{"compound": "rhombohedral GaAl3Cd4As4S4", "space_group": "R3m", "method": "B1WC", "remark": "doubtful: it includes the strain energy of another functional's geometry", "energy of mixing ΔE_mix (reference states: CdGaAsS and CdAlAsS, both in space group R3m) [meV/atom]": 0.659}